ordered Ga0.5Al0.5As0.25Sb0.75 (Fmm2, orthorhombic), ordered, space group Amm2
functional: DFT-PBEsol
total energy with respect to the Pmm2-ordered phase: -3.000 meV atom⁻¹

La2NiSi3 (P-62m)
functional: DFT-r2SCAN
DOS within ~0.4 eV of EF: 0.434 states/eV per atom

Mo2ZrO8 (C2/m, monoclinic)
functional: HSE06+D3(BJ)
calculated smallest direct gap: 4.454 eV

HfZr3S6Se2 (P3m1)
functional: rev-vdW-DF2
atomic volume: 23.3 A^3/atom

ordered GeTe0.5S1.5 (C2, monoclinic), +1% [010] uniaxial strain
functional: AM05
median optical excitation energy: 4.585 eV
strain energy: 0.165 meV atom⁻¹
uniaxial tensile stress (negative in compression): 0.231 GPa

Zr2HfSe6 (P-31c, trigonal), (0001) biaxial strain, ε = +1%
functional: PET-MAD-S 1.6+D3(BJ) (machine-learned potential)
strain energy: 2.019 meV atom⁻¹
average in-plane stress (σxx + σyy)/2 (tensile > 0): 1.283 GPa

alpha-PbO (P4/nmm)
functional: r²SCAN+rVV10
unit-cell parameter a: 3.978 Å
c-axis length: 5.012 Å
ρ: 9.345 g/cm3
mean NN distance: 2.315 Å
shortest O nearest-neighbour distance: 2.315 Å
longest O–neighbour distance in the first coordination sphere: 2.315 Å
experiment: a = 3.975, c = 5.023 Å (red, tetragonal, 300 K), density 9.3 g/cm³ (litharge (tetragonal))

CuFeSr2O4 (C2/m, monoclinic)
functional: DFT-HSE06
calculated bandgap energy: 2.59 eV